Calculated properties

Sc6CS5 (C2/m) | DFT (r2SCAN) | stiffness matrix element C44: 83.1 GPa | stiffness matrix element C55: 85.4 GPa | stiffness matrix element C66: 72.3 GPa | stiffness matrix element C15: -15.8 GPa | stiffness matrix element C25: 15.3 GPa | stiffness matrix element C35: 0.7 GPa
TlCdZrF7 (Cmcm) | r2SCAN shifted to the HSE06 gap | energy at which direct absorption first reaches 1 per micrometre: 6.42 eV | theoretical absorption edge offset above E_g: 0.02 eV | energy at which direct absorption first reaches 10 per micrometre: 6.64 eV | α_direct at λ = 589 nm: 0.00 per μm | ideal solar cell efficiency η (thickness L = 0.5 μm, direct absorption): 0.0 %
Ce4FeO10 (P2/c) | hybrid DFT (HSE06) | largest absolute integrated magnetization in any Fe atomic sphere: 3.96 μB | largest absolute integrated magnetization in any O atomic sphere: 0.47 μB
sodalite-type Sr4Al6O12Te | GW (G0W0@r2SCAN) | theoretical smallest valence-to-conduction band separation at the same k-point: 4.99 eV | Z(VBM): 0.80 | renormalisation factor Z at the conduction-band minimum: 0.85 | theoretical electronic band gap E_g with SOC included: 4.81 eV | theoretical minimum direct band gap with spin-orbit coupling: 4.81 eV
Cs4NaMn3Br12 (Im-3m) | hybrid DFT (HSE06) | largest absolute integrated magnetization in any Mn atomic sphere: 4.39 μB
Mg2FeRh5B2 (P4/mbm) | DFT (r2SCAN) | boron electric field gradient (V_zz): 0.31 ×10²¹ V/m² | EFG asymmetry parameter η at the B site: 0.38 | B quadrupolar coupling magnitude: 0.307 MHz | highest pure quadrupole resonance frequency of boron: 0.157 MHz
MgPt4Cu3 (Pmma) | DFT (r2SCAN) | 5d-projected electron count per Pt site in the occupied bands: 9.2 | centroid of the occupied Pt 5d PDOS (E_F = 0): -3.04 eV | 3d-projected electron count per Cu site in the occupied bands: 9.7 | centroid of the occupied Cu 3d PDOS (E_F = 0): -2.35 eV
Ti6Ge2Sb (P-62m), Mössbauer hyperfine parameters of 121Sb | DFT (r2SCAN) | Sb Mössbauer shift δ (w.r.t. InSb): 2.15 mm/s | Sb Mössbauer quadrupole coupling constant e²qQ: 2.85 mm/s | antimony electric field gradient (V_zz): -6.51 ×10²¹ V/m² | EFG asymmetry parameter η at the Sb site: 0.00
MnAu5Bi (P4/mmm) | DFT (r2SCAN) (remark: metallic, and in good metals electrons carry most of the heat) | ratio of bulk modulus to shear modulus: 4.64 | speed of sound (longitudinal): 3.06 km/s | sound velocity v_T (shear mode): 1.25 km/s | average sound speed v_avg: 1.42 km/s | Debye characteristic temperature: 155 K | minimal lattice thermal conductivity (k_min): 0.42 W/(m K)
K2YbCdAs2 (P-4m2) | r2SCAN+rVV10 | shear modulus: 17.0 GPa | elastic modulus: 43.0 GPa | Poisson's ratio ν: 0.26 | crystal density: 4.94 g cm⁻³ | bulk modulus: 30.3 GPa | A^U: 0.67
Hf6CoSb2 (P-62m) | DFT (r2SCAN) | stiffness matrix element C11: 235 GPa | stiffness matrix element C12: 96.2 GPa | stiffness matrix element C13: 83.8 GPa | stiffness matrix element C33: 209 GPa | stiffness matrix element C44: 94.8 GPa
NdMoO4Cl (Pbam) | DFT (r2SCAN) (remark: 4f levels left out) | theoretical smallest valence-to-conduction band separation at the same k-point: 3.20 eV
Zn2InO2(PO4) (C2/c) | DFT (r2SCAN) | 3p-projected electron count per P site in the occupied bands: 1.0 | normalized first moment of the occupied P 3p projected density of states about the VBM: -5.61 eV | 2p-projected electron count per O site in the occupied bands: 5.1 | normalized first moment of the occupied O 2p projected density of states about the VBM: -2.94 eV
Sc4BiP3 (P63/mmc) | DFT (r2SCAN) | color coordinate L*: 71 | a*: 0.00 | b* (CIELAB color): 2 | colour coordinate C* (CIELAB): 2
BaNbAsO6 (P312) | DFT (r2SCAN) | hole effective mass m_h* in the (001) plane: 2.5 mₑ | m_h* along c: 1.4 mₑ
CsCaYBr6 (P-31c) | r2SCAN+rVV10 | hole effective mass m_h* in the (001) plane: 4.7 mₑ | m_h* along c: 10 mₑ